DFT results

| Compound | Space group | Case | Method | Remark | γ_surf [J/m²] | experiment |
|---|---|---|---|---|---|---|
| PdPtF6 | R-3, #148 | (11-20) slab, 5.3 Å thick | PBE | - | 0.56 | - |
| LiAgCl2 | R3m, #160 | (11-20) slab, 4.0 Å thick | r2SCAN | doubtful: it includes the strain energy of another functional's geometry | 0.15 | - |
| Pt3Ge | C2/m | (010) surface, 7.8 Å film | PBE | - | 1.91 | - |
| SiO2 | I41/amd | (100) surface, 3.5 Å film | PBE | - | 0.76 | SiO2 (phase not stated): mean surface energy = 0.287 J/m² |
| Fe2CoNi | P4/mmm | (110) surface, 4.1 Å film | MACE-MPA-0 (machine-learned potential) | - | 1.94 | - |
| Bi2O2Se | I4/mmm, #139 | (1 0 1) slab, 11.1 Å thick | PBE+D3 | doubtful: it includes the strain energy of another functional's geometry | 0.60 | - |
| TaC | P63/mmc, #194 | (11-20) slab, 5.6 Å thick | PET-MAD-S 1.6 (machine-learned potential) | - | 2.70 | TaC (phase not stated): mean surface energy = 1.29 J/m² (1373 K) |
| Li2TaNbO6 | R-3, #148 | (11-20) slab, 7.7 Å thick | PBEsol | - | 1.24 | - |